{"compound": "(10-14) Sc2CSe surface", "space_group": "R-3m", "method": "DFT (r2SCAN)", "r2SCAN-calculated energy of nondissociative adsorption of NH3 [eV]": -0.98}
{"compound": "(100) VCa3As3 surface", "space_group": "Pnma", "method": "DFT (r2SCAN)", "r2SCAN-calculated energy of nondissociative adsorption of NH3 [eV]": -0.83}